Task: estimate the r²SCAN+rVV10 result for the point defect Sn_Pb in galena (PbS) [Fm-3m, #225].
Answer: Bader charge of the Sn atom (defect charge +2) 1.66 e and Bader charge of the Sn atom (defect charge 0) 1.08 e

Task: estimate the r²SCAN+rVV10 result for a neutral Sn atom on Ga's site in GaN(0001) 2×2 (N adatoms, H-covered) (1.05 nm² surface cell) (remark: the polar slab has an unscreened field).
Answer: Bader charge of the Sn atom (in the top atomic layer (a covered site)) 1.89 e, Bader charge of the Sn atom (in the top atomic layer (a site that bears an adatom)) 1.52 e and Bader charge of the Sn atom (in the fifth atomic layer) 2.00 e